Simulation summary

D03 Fe₃Ge was studied in r²SCAN, where its slope of ln(magnetic moment) vs. ln(volume) equals 1.00 and its bulk modulus B equals 155 GPa. UIrGa5 in P4/mmm was studied in r²SCAN, where its 4s-projected electron count per Ga site in the occupied bands equals 1.0, its centre of gravity of the occupied Ga 4s states with respect to the Fermi energy equals -6.51 eV, its 4p-projected electron count per Ga site in the occupied bands equals 1.9 and its centre of gravity of the occupied Ga 4p states with respect to the Fermi energy equals -3.54 eV. monoclinic MoCs₂O₂S₂ in P2₁/c was studied in r2SCAN+rVV10, where its stiffness coefficient c11 equals 38.1 GPa, its stiffness coefficient c12 equals 9.8 GPa, its stiffness coefficient c13 equals 9.8 GPa, its stiffness coefficient c22 equals 37.7 GPa, its stiffness coefficient c23 equals 11.0 GPa and its stiffness coefficient c33 equals 29.1 GPa. Within r²SCAN, monoclinic RuCoLa₄ in P2₁/c is found to have a shear modulus of 16.3 GPa, an elastic modulus of 43.6 GPa, a Poisson ratio of 0.34, a mass per unit volume of 6.37 g/cc, a bulk modulus B of 44.0 GPa and an AU of 0.21. Within r²SCAN, Pt5Ge in P-1 is found to have an absorptive part of the interband relative permittivity at 0.5 eV of 100, an absorptive part of the interband relative permittivity at 0.75 eV of 55, an absorptive part of the interband relative permittivity at 1 eV of 45, an absorptive part of the interband relative permittivity at 1.25 eV of 38, an absorptive part of the interband relative permittivity at 1.5 eV of 31 and an absorptive part of the interband relative permittivity at 2 eV of 22. Within r²SCAN, monoclinic Al₃GdEuO₇ in P2₁ is found to have a magnetic moment of 0.00 μB/atom. Within r²SCAN, orthorhombic AgCa₂Si₃ in Fddd is found to have a shear modulus of 48.7 GPa, an elastic modulus of 118 GPa, a Poisson ratio of 0.21, a mass per unit volume of 3.51 g/cc, a bulk modulus B of 62.7 GPa and an AU of 0.88. tetragonal In₄Pt₃PdSr₂ in P4̄m2 was studied in r²SCAN, where its PDOS(EF) of strontium 4d orbitals per eV per atom of Sr equals 0.39, its PDOS(EF) of palladium 4d orbitals per eV per atom of Pd equals 0.22, its PDOS(EF) of platinum 5d orbitals per eV per atom of Pt equals 0.28, its PDOS(EF) of indium 5s orbitals per eV per atom of In equals 0.086 and its PDOS(EF) of indium 5p orbitals per eV per atom of In equals 0.51. Within r²SCAN, tetragonal AlZn₃Ag₄Ba₂ in P4̄m2 is found to have a L* of 89, a CIELAB a* of -2, a CIELAB yellow-blue coordinate b* of 2 and a C* value in CIELAB color space of 3. monoclinic RhNi₂Ti₃ in P2/m was studied in r²SCAN, where its K0 equals 177 GPa. orthorhombic TiCs₂Se₃ in Cmcm was studied in r2SCAN+rVV10 shifted to the HSE06 gap, where its static index of refraction (electronic only) equals 2.37, its optical permittivity ε_opt equals 5.59, its index of refraction n for 589 nm light equals 2.24, its static electronic birefringence equals 0.385, its optical birefringence at 589 nm equals 0.624 and its direct absorption onset at α = 1 μm⁻¹ equals 1.75 eV. Li2CeCl6 in P-31c was studied in HSE, where its theoretical band-gap energy equals 3.22 eV. Within r2SCAN + SOC, orthorhombic URbSbO₆ in Imma is found to have a valence-band spin splitting Δv of 0.00 meV, a valence-band spin-splitting constant of 0.00 eV Å, a SOC-induced conduction-band spin splitting of 0.00 meV and a CB spin-splitting coefficient α of 0.00 eV Å. Within r2SCAN+rVV10, beta-CuSe is found to have a resistivity × MFP, worst axis of 29.2 ×10⁻¹⁶ Ω m². Within r²SCAN, Ti3Cr3Si5 in C2/m is found to have a Drude plasma energy ħΩ_p of 1.73 eV, a vF,rms of 1.68 ×10⁵ m/s, a figure of merit ρ0λ of 29.5 ×10⁻¹⁶ Ω m², a plasma frequency along the direction where it is lowest of 1.15 eV, a ħω_p (max) of 2.48 eV and an electrical resistivity times electron mean free path (ρ·λ) for transport along the best axis of 15.7 ×10⁻¹⁶ Ω m². Within r²SCAN, SmRu2 in Fd-3m is found to have a net moment of the non-4f electrons of 0.32 μB per formula unit, a magnetization excluding 4f moments of 0.068 T and a spin polarization P at EF (%, excl. 4f moments) of -41. Within r²SCAN, tetragonal ScBaS₂F in P4/mmm is found to have a bandgap pressure coefficient αP of -7.7 meV/GPa, a theoretical volume deformation potential of the band gap aV of 0.59 eV, a theoretical slope of the minimum direct gap vs. ln(V/V0) of 1.00 eV and a bulk modulus B of 75.8 GPa. Within r²SCAN, tetragonal SnPt₉Ti₂ in P4/mmm is found to have a zz component of the Ti electric-field-gradient tensor in its principal axis system of -0.08 ×10²¹ V/m², a Ti quadrupolar asymmetry parameter ηQ of 0.00, an absolute value of the nuclear quadrupole coupling constant of titanium of 0.472 MHz, a highest nuclear quadrupole resonance frequency of titanium of 0.101 MHz, a zz component of the Sn electric-field-gradient tensor in its principal axis system of 4.48 ×10²¹ V/m² and a Sn quadrupolar asymmetry parameter ηQ of 0.00. triclinic NiTa₂Ge in P1̄ was studied in r²SCAN, where its stiffness coefficient c45 equals 4.7 GPa, its stiffness coefficient c46 equals -2.5 GPa and its stiffness coefficient c56 equals -10.0 GPa. Sc2Pt4AlSi in Amm2 was studied in r²SCAN, where its 3d-projected electron count per Sc site in the occupied bands equals 1.8, its centre of gravity of the occupied Sc 3d states with respect to the Fermi energy equals -2.49 eV, its 5d-projected electron count per Pt site in the occupied bands equals 9.0, its centre of gravity of the occupied Pt 5d states with respect to the Fermi energy equals -3.76 eV, its 3p-projected electron count per Al site in the occupied bands equals 2.3 and its centre of gravity of the occupied Al 3p states with respect to the Fermi energy equals -3.91 eV. cubic Y₄O in Pm3̄m was studied in r²SCAN, where its ΔHf equals -1.15 eV atom⁻¹. Within r²SCAN, monoclinic Hg₂BiK₃O₆ in C2/m is found to have a hole effective mass at 2° from the a axis of 1.7 mₑ, a hole effective mass mh* at 2° from the (001) normal of 3.9 mₑ and a hole effective mass along b of 4.2 mₑ. Within r²SCAN, Ba2SeO5 in I4mm is found to have a mean net atomic charge of Ba from Bader analysis of 1.63 e, a mean net atomic charge of Se from Bader analysis of 2.77 e and a mean net atomic charge of O from Bader analysis of -1.21 e. rhombohedral PtFe₃ in R3̄m was studied in r²SCAN, where its magnetic moment equals 2.29 μB/atom. Measurements on PtFe3 (Cu3Au (L1_2) type, ordered, Pm-3m) find a saturation moment per atom of 2.2 μB (extrapolated to 0 K, magnetization).